First-principles data

When Fe_Al in rhombohedral lanthanum aluminium oxide (net spin moment: 5 μB for charge 0, 4 μB for charge -1) is calculated with r2SCAN (remark: such energies were too low in their lab check), the photon energy of vertical emission on electron capture at charge 0, if radiative is 0.36 eV, the vertical excitation energy from the defect level to the CBM, initial charge state -1 is 2.13 eV, the vertical emission energy for radiative capture of a hole by the defect in charge state -1 is 2.26 eV and the vertical absorption energy for exciting a valence band electron to the defect at charge 0 is 4.03 eV.
We ran r2SCAN on Cr_Ga in gallium(III) antimonide (GaSb) (net spin moment: 3 μB for charge 0, 4 μB for charge -1) (remark: may be a broken-symmetry spin state; such energies were too low in their lab check) and found that its photon energy of vertical emission on electron capture at charge 0, if radiative is 0.07 eV, its vertical excitation energy from the defect level to the CBM, initial charge state -1 is 0.20 eV, its vertical emission energy for radiative capture of a hole by the defect in charge state -1 is 0.22 eV and its vertical absorption energy for exciting a valence band electron to the defect at charge 0 is 0.35 eV.